DFT results

monoclinic Hf₂ZrTaSe₈ [Pm], 2D sheet, thickness of 2 layers / r2SCAN+D3(BJ) / energy of cleavage 0.39 J/m²
hexagonal Sc₆IrAs₂ [P-62m], (10-10) surface plane, 12.6 Å slab / BEEF-vdW (remark: doubtful: it includes the strain energy of another functional's geometry) / surface energy per unit area 0.95 J/m²
RhPCl₂, As_P in a sheet, 1 out of 9 / MACE-MPA-0+D3(BJ) (machine-learned potential) / substitutional energy 0.43 eV
Sr2CuO2ClBr [I4mm], (100) surface, 5.9 Å film / hybrid DFT (HSE06) (remark: doubtful: it includes the strain energy of another functional's geometry) / surface energy per unit area 0.91 J/m²